Calculated properties

Calculations on a near-interface O vacancy in HfO2/SiO2/strained Si0.75Ge0.25(001) (in-plane lattice constant of Si) (0.7 Å into the amorphous SiO2 from interface 1, the upper (001) face of Si0.75Ge0.25 against SiO2, total charge 0, reaction: Si-Si + HF → Si-F + H-Si) with HSE (remark: one path at one site in one model; the products have a lower arrangement; not checked against measurements) yield a relative energy of the final state (zero: separated neutral site and HF gas molecule) of -1.71 eV.